First-principles data

Compound	Space group	System	Method	Remark	Result
elpasolite Cs2NaLaCl6	Fm-3m	electrons	HSE06 + SOC	-	Seebeck coefficient at 900 K and a carrier concentration of 1e+18 cm⁻³ -777 uV/K; Seebeck coefficient at 900 K and a carrier concentration of 1e+19 cm⁻³ -579 uV/K; Seebeck coefficient at 900 K and a carrier concentration of 1e+20 cm⁻³ -382 uV/K; Seebeck coefficient at 900 K and a carrier concentration of 1e+21 cm⁻³ -192 uV/K
cesium cadmium bromide Cs3CdBr5	I4/mcm	electron transport	r2SCAN + SOC	-	Seebeck coefficient at 900 K and a carrier concentration of 1e+21 cm⁻³ -26 uV/K
Bi4GeSe7	P-3m1	hole transport	HSE06 + SOC	-	Seebeck coefficient at 900 K and a carrier concentration of 1e+18 cm⁻³ -44 uV/K; Seebeck coefficient at 900 K and a carrier concentration of 1e+19 cm⁻³ 141 uV/K
CaSb4Te7	P-3m1	electron transport	HSE06 + SOC	-	Seebeck coefficient at 900 K and a carrier concentration of 1e+18 cm⁻³ -20 uV/K
barium antimonide BaSb2	P21/m	hole transport	r2SCAN + SOC	The undoped crystal's own electrons and holes change the coefficient by 10 μV/K or more up to 10²⁰ per cm³ at 300 K, up to 10²⁰ at 600 K and up to 10²⁰ at 900 K, and the second set's often at heavier doping and lower temperature too. Those values, of which some even have their sign reversed, hang on the overlap, and on giving electrons and holes the same relaxation time. r2SCAN can close a real gap	Seebeck coefficient at 900 K and a carrier concentration of 1e+20 cm⁻³ -1 uV/K
thorium chromium boride ThCr2B6	Immm	hole transport	HSE06 + SOC	-	Seebeck coefficient at 900 K and a carrier concentration of 1e+18 cm⁻³ 13 uV/K; Seebeck coefficient at 900 K and a carrier concentration of 1e+19 cm⁻³ 13 uV/K; Seebeck coefficient at 900 K and a carrier concentration of 1e+20 cm⁻³ 13 uV/K; Seebeck coefficient at 900 K and a carrier concentration of 1e+21 cm⁻³ 13 uV/K
FeSn2(CN)6	P-3	hole transport	HSE06 + SOC	-	Seebeck coefficient at 900 K and a carrier concentration of 1e+18 cm⁻³ 822 uV/K; Seebeck coefficient at 900 K and a carrier concentration of 1e+19 cm⁻³ 624 uV/K; Seebeck coefficient at 900 K and a carrier concentration of 1e+20 cm⁻³ 426 uV/K; Seebeck coefficient at 900 K and a carrier concentration of 1e+21 cm⁻³ 230 uV/K
La4YN5	I4	holes	HSE06 + SOC	-	Seebeck coefficient at 900 K and a carrier concentration of 1e+18 cm⁻³ 514 uV/K; Seebeck coefficient at 900 K and a carrier concentration of 1e+19 cm⁻³ 534 uV/K; Seebeck coefficient at 900 K and a carrier concentration of 1e+20 cm⁻³ 342 uV/K; Seebeck coefficient at 900 K and a carrier concentration of 1e+21 cm⁻³ 166 uV/K
lanthanum palladium phosphide LaPdP	P63/mmc	electron transport	HSE06 + SOC	-	Seebeck coefficient at 900 K and a carrier concentration of 1e+19 cm⁻³ -6 uV/K
CaCuScTe2Se	Cmcm	electron transport	r2SCAN + SOC	The undoped crystal's own electrons and holes change the coefficient by 10 μV/K or more up to 10¹⁸ per cm³ at 600 K and up to 10¹⁹ at 900 K, and the second set's often at heavier doping and lower temperature too. Those values, of which some even have their sign reversed, hang on the gap, and on giving electrons and holes the same relaxation time. r2SCAN usually makes a gap too narrow. HSE06 gives these bands a gap of 0.84 eV	Seebeck coefficient at 900 K and a carrier concentration of 1e+18 cm⁻³ 2 uV/K
Y4Si2O7S3	I41/amd	electron transport	r2SCAN + SOC	-	Seebeck coefficient at 900 K and a carrier concentration of 1e+21 cm⁻³ -70 uV/K
Mg2Ir5SiB2	P4/mbm	hole transport	HSE06 + SOC	-	Seebeck coefficient at 900 K and a carrier concentration of 1e+21 cm⁻³ 5 uV/K
magnesium oxide MgO	P63/mmc	hole transport	r2SCAN + SOC	-	Seebeck coefficient at 900 K and a carrier concentration of 1e+18 cm⁻³ 838 uV/K; Seebeck coefficient at 900 K and a carrier concentration of 1e+19 cm⁻³ 640 uV/K; Seebeck coefficient at 900 K and a carrier concentration of 1e+20 cm⁻³ 443 uV/K; Seebeck coefficient at 900 K and a carrier concentration of 1e+21 cm⁻³ 251 uV/K
nickel silicide NiSi64	P-43m	hole transport	r2SCAN + SOC	The undoped crystal's own electrons and holes change the coefficient by 10 μV/K or more up to 10¹⁸ per cm³ at 600 K and up to 10¹⁹ at 900 K, and the second set's often at heavier doping and lower temperature too. Those values, of which some even have their sign reversed, hang on the gap, and on giving electrons and holes the same relaxation time	Seebeck coefficient at 900 K and a carrier concentration of 1e+18 cm⁻³ -15 uV/K
BiSb3Te3S3	Cm	holes	HSE06 + SOC	-	Seebeck coefficient at 900 K and a carrier concentration of 1e+18 cm⁻³ 29 uV/K
AuSb2S2	P21/m	holes	r2SCAN + SOC	The undoped crystal's own electrons and holes change the coefficient by 10 μV/K or more up to 10²¹ per cm³ at 300 K, up to 10²¹ at 600 K and up to 10²¹ at 900 K, and the second set's often at heavier doping and lower temperature too. Those values hang on the overlap, and on giving electrons and holes the same relaxation time. r2SCAN can close a real gap. HSE06 gives these bands no gap	Seebeck coefficient at 900 K and a carrier concentration of 1e+18 cm⁻³ 5 uV/K; Seebeck coefficient at 900 K and a carrier concentration of 1e+19 cm⁻³ 5 uV/K; Seebeck coefficient at 900 K and a carrier concentration of 1e+20 cm⁻³ 5 uV/K; Seebeck coefficient at 900 K and a carrier concentration of 1e+21 cm⁻³ 5 uV/K
SbAsTeSe2	R3m	hole transport	HSE06 + SOC	-	Seebeck coefficient at 900 K and a carrier concentration of 1e+18 cm⁻³ 24 uV/K
tin selenide Sn5Se7	C2/m	hole transport	r2SCAN + SOC	The undoped crystal's own electrons and holes change the coefficient by 10 μV/K or more up to 10²⁰ per cm³ at 300 K, up to 10²¹ at 600 K and up to 10²¹ at 900 K, and the second set's often at heavier doping and lower temperature too. Those values, of which some even have their sign reversed, hang on the overlap, and on giving electrons and holes the same relaxation time. r2SCAN can close a real gap. HSE06 gives these bands no gap	Seebeck coefficient at 900 K and a carrier concentration of 1e+18 cm⁻³ 3 uV/K; Seebeck coefficient at 900 K and a carrier concentration of 1e+19 cm⁻³ 4 uV/K
Ba9Ge4O	I4/m	hole transport	HSE06 + SOC	-	Seebeck coefficient at 900 K and a carrier concentration of 1e+19 cm⁻³ -97 uV/K
Ge3As2Se6	R-3m	electron transport	HSE06 + SOC	-	Seebeck coefficient at 900 K and a carrier concentration of 1e+18 cm⁻³ -5 uV/K; Seebeck coefficient at 900 K and a carrier concentration of 1e+21 cm⁻³ -122 uV/K
barium vanadium nitride Ba4VN4	P-1	electron transport	r2SCAN + SOC	The undoped crystal's own electrons and holes change the coefficient by 10 μV/K or more up to 10¹⁹ per cm³ at 300 K, up to 10²⁰ at 600 K and up to 10²¹ at 900 K, and the second set's often at heavier doping and lower temperature too. Those values hang on the gap, and on giving electrons and holes the same relaxation time. r2SCAN usually makes a gap too narrow. HSE06 gives these bands a gap of 0.36 eV	Seebeck coefficient at 900 K and a carrier concentration of 1e+18 cm⁻³ -12 uV/K; Seebeck coefficient at 900 K and a carrier concentration of 1e+19 cm⁻³ -18 uV/K
silver palladium rhodium oxide AgPdRhO4	Imma	hole transport	HSE06 + SOC	-	Seebeck coefficient at 900 K and a carrier concentration of 1e+18 cm⁻³ 488 uV/K; Seebeck coefficient at 900 K and a carrier concentration of 1e+19 cm⁻³ 624 uV/K; Seebeck coefficient at 900 K and a carrier concentration of 1e+20 cm⁻³ 431 uV/K; Seebeck coefficient at 900 K and a carrier concentration of 1e+21 cm⁻³ 237 uV/K
LuAlO3	Imma	holes	HSE06 + SOC	-	Seebeck coefficient at 900 K and a carrier concentration of 1e+18 cm⁻³ 794 uV/K; Seebeck coefficient at 900 K and a carrier concentration of 1e+19 cm⁻³ 596 uV/K; Seebeck coefficient at 900 K and a carrier concentration of 1e+20 cm⁻³ 400 uV/K; Seebeck coefficient at 900 K and a carrier concentration of 1e+21 cm⁻³ 218 uV/K
X2-Lu2SiO5	-	hole transport	HSE06 + SOC	-	Seebeck coefficient at 900 K and a carrier concentration of 1e+18 cm⁻³ 775 uV/K
intermetallic BaZnSn	P63/mmc	hole transport	r2SCAN + SOC	The undoped crystal's own electrons and holes change the coefficient by 10 μV/K or more up to 10²⁰ per cm³ at 300 K, up to 10²⁰ at 600 K and up to 10²¹ at 900 K, and the second set's often at heavier doping and lower temperature too. Those values, of which some even have their sign reversed, hang on the overlap, and on giving electrons and holes the same relaxation time. r2SCAN can close a real gap	Seebeck coefficient at 900 K and a carrier concentration of 1e+18 cm⁻³ -9 uV/K; Seebeck coefficient at 900 K and a carrier concentration of 1e+20 cm⁻³ -4 uV/K
21R-SiC	-	electron transport	HSE06 + SOC	-	Seebeck coefficient at 900 K and a carrier concentration of 1e+18 cm⁻³ -637 uV/K
Ba5BiSbO2	P4/mmm	hole transport	r2SCAN + SOC	The undoped crystal's own electrons and holes change the coefficient by 10 μV/K or more up to 10¹⁸ per cm³ at 600 K and up to 10¹⁹ at 900 K, and the second set's often at heavier doping and lower temperature too. Those values, of which some even have their sign reversed, hang on the gap, and on giving electrons and holes the same relaxation time. r2SCAN usually makes a gap too narrow. HSE06 gives these bands a gap of 0.52 eV	Seebeck coefficient at 900 K and a carrier concentration of 1e+18 cm⁻³ -1 uV/K
BaCa2BiAs	P4mm	electrons	HSE06 + SOC	-	Seebeck coefficient at 900 K and a carrier concentration of 1e+18 cm⁻³ -490 uV/K; Seebeck coefficient at 900 K and a carrier concentration of 1e+19 cm⁻³ -301 uV/K; Seebeck coefficient at 900 K and a carrier concentration of 1e+20 cm⁻³ -164 uV/K
intermetallic Sr5Sn3	I4/mcm	hole transport	r2SCAN + SOC	The undoped crystal's own electrons and holes change the coefficient by 10 μV/K or more up to 10²¹ per cm³ at 300 K, up to 10²¹ at 600 K and up to 10²¹ at 900 K, and the second set's often at heavier doping and lower temperature too. Those values, of which some even have their sign reversed, hang on the overlap, and on giving electrons and holes the same relaxation time. r2SCAN can close a real gap. HSE06 gives these bands no gap	Seebeck coefficient at 900 K and a carrier concentration of 1e+21 cm⁻³ 11 uV/K
Sb2Te2Se	R3m	hole transport	HSE06 + SOC	-	Seebeck coefficient at 900 K and a carrier concentration of 1e+18 cm⁻³ 38 uV/K
MgP4O11	P21/c	hole transport	r2SCAN + SOC	The holes are so heavy that they may hop rather than move in bands, which the calculation assumes	Seebeck coefficient at 900 K and a carrier concentration of 1e+18 cm⁻³ 793 uV/K; Seebeck coefficient at 900 K and a carrier concentration of 1e+19 cm⁻³ 594 uV/K; Seebeck coefficient at 900 K and a carrier concentration of 1e+20 cm⁻³ 395 uV/K; Seebeck coefficient at 900 K and a carrier concentration of 1e+21 cm⁻³ 191 uV/K
Pb2Bi2Se5	P-3m1	holes	HSE06 + SOC	-	Seebeck coefficient at 900 K and a carrier concentration of 1e+18 cm⁻³ 67 uV/K